DFT results

Compound & Symmetry & Method & Computed band gap volume deformation potential [eV] & Pressure derivative of the band gap [meV per GPa] & Computed change in the minimum direct gap per unit volumetric strain [eV] \\
\hline
rhombohedral Mg$_3$Rh$_2$H$_{12}$ & R3 & DFT (r2SCAN) & 4.71 & -104.8 & 4.54 \\